Calculated properties

Heusler TiRu2Al (Fm-3m)
functional: DFT (r2SCAN)
incompressibility: 226 GPa

lanthanum bismuth telluride (LaBiTe) (P4/nmm)
functional: PET-OMat-S (machine-learned potential)
incompressibility: 49 GPa

ordered YP0.25Sb0.75 (Cmmm)
functional: MACE-MPA-0 (machine-learned potential)
incompressibility: 62 GPa

intermetallic BaLa2Pt (R-3m)
functional: PET-OMat-S (machine-learned potential)
incompressibility: 16 GPa

Sc2HfN3 (P-3m1)
functional: PET-OMAD-S (machine-learned potential)
incompressibility: 212 GPa

ordered GaP0.5As0.5 (R-3m)
functional: DFT (r2SCAN)
incompressibility: 74 GPa

intermetallic Pd2CuSn4 (C2/m)
functional: MACE-MPA-0 (machine-learned potential)
incompressibility: 65 GPa

Mg1 S2 Se2 Sn3 (R-3m)
functional: SevenNet-l3i5 (machine-learned potential)
incompressibility: 53 GPa

intermetallic MgNbFeAl (F-43m)
functional: DFT (PBEsol)
incompressibility: 149 GPa

Ag4 Ge2 Hg1 Te7 (Cc)
functional: MACE-MPA-0+D3(BJ) (machine-learned potential)
incompressibility: 35 GPa

Sr2AuBiO6 (C2/m)
functional: MACE-MPA-0 (machine-learned potential)
incompressibility: 81 GPa

CrIr3 (Pm-3m)
functional: DFT (r2SCAN)
incompressibility: 315 GPa